Simulation summary

crystal & space group & case & experiment & functional & remark & result \\
\hline
CsNb$_{5}$W$_{4}$Si$_{18}$N$_{36}$ & Cm & - & - & r2SCAN meta-GGA & the magnetic order is undecided & maximum local moment m$_{max}$ 0.19 μB; magnetization 0.02 T; unsigned degree of spin polarisation at E$_{F}$ 17 %; E(lowest non-FM order) − E(FM) 0.0 meV per magnetic atom \\
TiGeTe$_{4}$ & Cmc2$_{1}$ & - & - & HSE06 hybrid DFT & - & computed bandgap energy 0.73 eV \\
LiBiSe$_{2}$ & Fd$\bar{3}$m & - & - & r2SCAN+rVV10 & - & modulus of rigidity 26 GPa; Young's modulus 64 GPa \\
RaAgAuGeS$_{4}$ & P2$_{1}$2$_{1}$2 & - & - & HSE06 with spin-orbit coupling where it matters, averaged at 300 K, over all directions & - & HSE06 mean hole effective mass m$_{h}$* 0.95 m_e \\
Ti3VC4 & Cmmm & - & - & r2SCAN meta-GGA & - & incompressibility 278 GPa \\
Ta$_{2}$O$_{5}$ & C2/m & - & Ta2O5 (phase not stated): density = 8.2 g/cm³ (printed as specific gravity), cohesive energy = 7.16 eV per atom (atomization enthalpy at 298 K, from measured heats, thermochemical cycle) & r2SCAN meta-GGA & - & theoretical density 7.59 g/cm^3; energy above the convex hull of competing phases 14 meV per atom; cohesive energy 7.38 eV/atom \\
Rb$_{3}$Ca$_{2}$Br$_{7}$ & I4/mmm & - & - & r2SCAN+rVV10 & - & computed bandgap energy 4.76 eV \\
YTi3TaN5 & Pmmn & (106) surface & - & DFT (PBEsol) & - & work function 3.26 eV \\
PbMg$_{8}$Cd$_{15}$Zn$_{8}$O$_{32}$ & C2/m & - & - & r2SCANh & - & computed band gap with SOC 1.52 eV; theoretical density 7.17 g/cm^3; energy above the convex hull of competing phases 101 meV per atom \\
Mg$_{3}$Pt$_{5}$B(11$\bar{2}$0) slab & P6$_{3}$/mcm & - & - & r2SCAN meta-GGA & perhaps lowered by a distortion & surface energy 1.22 J m-2 \\
InP & Pa-3 & - & - & a learned potential, on slabs that it relaxed and DFT didn't & - & ⟨γ⟩_Wulff (MLIP-relaxed slabs, not DFT-relaxed) 0.84 J m-2; percentage area of the dominant form in the equilibrium habit, from slabs optimised with a machine-learned interatomic potential and not DFT 44 %; equilibrium morphology flatness from MLFF-optimised slabs without DFT re-optimisation 1; equilibrium crystal shape (ECS) elongation from MLFF-relaxed slabs without DFT relaxation 1; Wulff shape sphericity (MLIP-relaxed slabs, no DFT relaxation) 0.98 \\
CsBa6TiRu4O18 & P-3m1 & face: (0 0 1) & - & DFT (PBEsol) & - & weighted surface energy of the Wulff shape 0.44 J m-2; Wulff area ratio A$_{hkl}$/A$_{total}$ for the dominant form 59 %; flatness of the Wulff polyhedron 2.94; Wulff shape elongation 1; degree of sphericity of the equilibrium crystal habit 0.74; ΔE$_{f}$ (5 nm particle) -2.053 eV/atom \\